Simulation summary

silicon–germanium with 8% germanium content, grown at 900 °C and doped with gallium to 10^19.5 atoms/cm³ by HSE (25% exact exchange in Si, 33% in Ge) defect energies with mass action → log₁₀ of the valence-band hole concentration in cm⁻³ 19.50, chemical potential excess over saturation -0.0627 eV
BAs doped to 10^18.75 cm⁻³ with beryllium and grown at 900 °C with the anion chemical potential a fraction 0.5 of the way from the anion-poor to the anion-rich limit by our DFT code (r2SCAN) → log₁₀ of the valence-band hole concentration in cm⁻³ 18.75, solid solubility as log10(atoms/cm³) 19.52, chemical potential excess over saturation -0.358 eV
hexagonal 4H-SiC with Ga at a doping level of 10^18.7 cm⁻³ (growth conditions: 2000 °C, anion share 1) by VASP (PBEsol) → log₁₀ of the valence-band hole concentration in cm⁻³ 17.99, log10 of the compensating charge density in e/cm³ 14.39, chemical potential excess over saturation -0.538 eV
ZnTe, doped with 10^17.26 cm⁻³ Cu and 10^17.5 cm⁻³ S, grown at 830 °C with anion share 0.8 by VASP (PBEsol) → log₁₀ of the valence-band hole concentration in cm⁻³ 18.85, log10 of the compensating charge density in e/cm³ 12.17, solid solubility as log10(atoms/cm³) 20.39, chemical potential excess over saturation -0.664 eV
SnSe doped to 10^17.5 cm⁻³ with nitrogen and grown at 400 °C with the anion chemical potential a fraction 1 of the way from the anion-poor to the anion-rich limit by VASP (PBEsol) → log₁₀ of the valence-band hole concentration in cm⁻³ 19.84, acceptor ionization energy 0.000865 eV, log10 of the compensating charge density in e/cm³ 17.5, solid solubility as log10(atoms/cm³) 10.31, chemical potential excess over saturation 0.481 eV
Ga-doped Si with a doping level of 10^19.55 cm⁻³ and a growth temperature of 1200 °C by HSE (25% exact exchange in Si, 33% in Ge) defect energies with mass action → log₁₀ of the valence-band hole concentration in cm⁻³ 19.55, solid solubility as log10(atoms/cm³) 20.06, chemical potential excess over saturation -0.274 eV
ZnTe doped to 10^19.7 cm⁻³ with lithium and grown at 900 °C with the anion chemical potential a fraction 1 of the way from the anion-poor to the anion-rich limit by VASP (PBEsol with hybrid band edges) → log₁₀ of the valence-band hole concentration in cm⁻³ 18.67, acceptor ionization energy 0.0447 eV, solid solubility as log10(atoms/cm³) 20.90, chemical potential excess over saturation -0.189 eV
GaAs doped to 10^19.8 cm⁻³ with zinc and grown at 695 °C with the anion chemical potential a fraction 0.9 of the way from the anion-poor to the anion-rich limit by our DFT code (r2SCAN) → log₁₀ of the valence-band hole concentration in cm⁻³ 19.80, acceptor ionization energy 0.0222 eV, chemical potential excess over saturation -0.209 eV
ZnTe doped to 10^20.2 cm⁻³ with arsenic, grown at 1000 °C in 10^−1 bar of hydrogen with the anion chemical potential a fraction 0.5 of the way from the anion-poor to the anion-rich limit, and subsequently annealed at 500 °C by VASP (PBEsol with hybrid band edges) → log₁₀ of the valence-band hole concentration in cm⁻³ 19.95, log10 of the compensating charge density in e/cm³ 19.57, chemical potential excess over saturation 0.416 eV
CuGaSe₂ with a CuGaS₂ content of 20% and zinc doping of 10^20.7 cm⁻³, for a growth temperature of 950 °C, an anion share of 1 and a copper share of 1 by VASP (PBEsol with hybrid band edges) → log₁₀ of the valence-band hole concentration in cm⁻³ 18.40, acceptor ionization energy 0.0840 eV
SnO doped to 10^17.5 cm⁻³ with thallium and grown at 400 °C with the anion chemical potential a fraction 1 of the way from the anion-poor to the anion-rich limit by VASP (PBEsol with hybrid band edges) → log₁₀ of the valence-band hole concentration in cm⁻³ 17.48, chemical potential excess over saturation -0.230 eV
Ge, doped with 10^19.8 cm⁻³ Ga, grown at 900 °C by VASP (PBEsol) → log₁₀ of the valence-band hole concentration in cm⁻³ 19.80, solid solubility as log10(atoms/cm³) 20.96, chemical potential excess over saturation -0.813 eV
GaSe doped to 10^18 cm⁻³ with zinc and grown at 450 °C with the anion chemical potential a fraction 0.9 of the way from the anion-poor to the anion-rich limit by VASP (PBEsol with hybrid band edges) → log₁₀ of the valence-band hole concentration in cm⁻³ 15.64, acceptor ionization energy 0.239 eV, log10 of the compensating charge density in e/cm³ 17.22, solid solubility as log10(atoms/cm³) 15.81, chemical potential excess over saturation 0.515 eV
GaAs, doped with 10^19 cm⁻³ Be, grown at 1000 °C with anion share 0.58 by VASP (PBEsol with hybrid band edges) → log₁₀ of the valence-band hole concentration in cm⁻³ 19.00, log10 of the compensating charge density in e/cm³ 16.41, solid solubility as log10(atoms/cm³) 20.53, chemical potential excess over saturation -0.724 eV
AlSb, doped with 10^18.5 cm⁻³ Si, grown at 400 °C with anion share 0.67 by VASP (PBEsol) → log₁₀ of the valence-band hole concentration in cm⁻³ 18.49, acceptor ionization energy 0.0286 eV, chemical potential excess over saturation 0.137 eV
4H-SiC crystal grown in hydrogen (10^−1 bar, 1850 °C, anion share 1) with Al incorporated at 10^17.5 cm⁻³ by VASP (PBEsol with hybrid band edges) (remark: hydrogen from H2 or its compound with the anion, whichever gives it the lower chemical potential) → log₁₀ of the valence-band hole concentration in cm⁻³ 15.56, log10 of the compensating charge density in e/cm³ 13.89, solid solubility as log10(atoms/cm³) 19.89, chemical potential excess over saturation -1.62 eV
WS2 with 8% WSe2, doped with 10^20.7 cm⁻³ Nb, grown at 650 °C with anion share 0.75 by our DFT code (r2SCAN) → log₁₀ of the valence-band hole concentration in cm⁻³ 20.70, acceptor ionization energy 0.108 eV, chemical potential excess over saturation 0.0961 eV
CuScO₂ doped with magnesium (10^20.1 atoms/cm³) and silver (10^17.4 atoms/cm³) and grown in 10^−0.5 bar of hydrogen at 1100 °C, copper share 1 and anion share 0.8 by HSE06 defect energies in mass-action equilibrium (remark: hydrogen from H2 or its compound with the anion, whichever gives it the lower chemical potential) → log₁₀ of the valence-band hole concentration in cm⁻³ 19.23, solid solubility as log10(atoms/cm³) 20.21, chemical potential excess over saturation -0.0525 eV
crystal of CuScO₂ grown at anion share 0, copper share 1 and a temperature of 650 °C, with magnesium doping of 10^20.3 per cm³ by VASP (PBEsol with hybrid band edges) → log₁₀ of the valence-band hole concentration in cm⁻³ 19.38, solid solubility as log10(atoms/cm³) 19.03, chemical potential excess over saturation 0.424 eV
BP–BAs alloy (35% BAs) doped with Si to 10^18.5 cm⁻³, grown at 700 °C, anion share 0 and a hydrogen partial pressure of 10^−1 bar, with a post-growth anneal at 600 °C by VASP (PBEsol with hybrid band edges) → log₁₀ of the valence-band hole concentration in cm⁻³ 18.21, acceptor ionization energy 0.0698 eV, log10 of the compensating charge density in e/cm³ 17.09, chemical potential excess over saturation 0.224 eV
InAs with 47% GaAs, doped with 10^19.3 cm⁻³ Be, grown at 500 °C with anion share 0.8 by VASP (PBEsol) → log₁₀ of the valence-band hole concentration in cm⁻³ 19.30, acceptor ionization energy 0.0173 eV, solid solubility as log10(atoms/cm³) 19.87, chemical potential excess over saturation -0.186 eV
InP–GaP alloy (40% GaP) doped with Be to 10^18.2 cm⁻³ and grown at 750 °C at anion share 0.4 by VASP (PBEsol) → log₁₀ of the valence-band hole concentration in cm⁻³ 18.11, acceptor ionization energy 0.0356 eV, log10 of the compensating charge density in e/cm³ 12.72, chemical potential excess over saturation -0.276 eV
ZnTe doped to 10^20.7 cm⁻³ with phosphorus and grown at 1000 °C with the anion chemical potential a fraction 1 of the way from the anion-poor to the anion-rich limit by VASP (PBEsol with hybrid band edges) → log₁₀ of the valence-band hole concentration in cm⁻³ 19.79, log10 of the compensating charge density in e/cm³ 20.34, solid solubility as log10(atoms/cm³) 18.68, chemical potential excess over saturation 0.758 eV
InSe, doped with 10^17.45 cm⁻³ Zn, grown at 650 °C with anion share 1 by our DFT code (r2SCAN) → log₁₀ of the valence-band hole concentration in cm⁻³ 17.21, solid solubility as log10(atoms/cm³) 17.43, chemical potential excess over saturation 0.00456 eV
Al-doped Ge with a doping level of 10^19.9 cm⁻³ and a growth temperature of 850 °C by VASP (PBEsol with hybrid band edges) → log₁₀ of the valence-band hole concentration in cm⁻³ 19.90, log10 of the compensating charge density in e/cm³ 12.84
GaSb with 14% AlSb, doped with 10^19.3 cm⁻³ Zn, grown at 700 °C with anion share 0.9 and 10^−1 bar of hydrogen, annealed at 400 °C by VASP (PBEsol) → log₁₀ of the valence-band hole concentration in cm⁻³ 19.33, solid solubility as log10(atoms/cm³) 20.77, chemical potential excess over saturation -0.763 eV
AlAs–GaAs alloy (42% GaAs) doped with Be to 10^17.7 cm⁻³ and grown at 590 °C at anion share 0.7 by HSE (33% exact exchange) defect energies in mass action → log₁₀ of the valence-band hole concentration in cm⁻³ 17.61, chemical potential excess over saturation -0.317 eV
CuGaO2, doped with 10^19.6 cm⁻³ Mg, grown at 1100 °C with anion share 0.4 and copper share 1 and 10^−1 bar of hydrogen, annealed at 450 °C by our DFT code (r2SCAN) (remark: hydrogen from H2 or its compound with the anion, whichever gives it the lower chemical potential) → log₁₀ of the valence-band hole concentration in cm⁻³ 19.92, acceptor ionization energy 0.452 eV
Si, doped with 10^19.15 cm⁻³ B and 10^19.1 cm⁻³ As, grown at 1200 °C by VASP (PBEsol with hybrid band edges) → log₁₀ of the valence-band hole concentration in cm⁻³ 18.19, acceptor ionization energy 0.0274 eV, chemical potential excess over saturation -0.348 eV
In-doped Si with a doping level of 10^16 cm⁻³ and a growth temperature of 1200 °C by HSE (25% exact exchange in Si, 33% in Ge) defect energies with mass action → log₁₀ of the valence-band hole concentration in cm⁻³ 15.92
SnS with 50% SnSe, doped with 10^19.6 cm⁻³ K, grown at 625 °C with anion share 0.7 by VASP (PBEsol with hybrid band edges) → log₁₀ of the valence-band hole concentration in cm⁻³ 19.63, log10 of the compensating charge density in e/cm³ 15.89, solid solubility as log10(atoms/cm³) 20.09, chemical potential excess over saturation -0.191 eV
WSe₂ doped to 10^20.6 cm⁻³ with niobium and grown at 1100 °C with the anion chemical potential a fraction 0.6 of the way from the anion-poor to the anion-rich limit by our DFT code (r2SCAN) → log₁₀ of the valence-band hole concentration in cm⁻³ 20.60, acceptor ionization energy 0.0823 eV, solid solubility as log10(atoms/cm³) 21.08, chemical potential excess over saturation -0.328 eV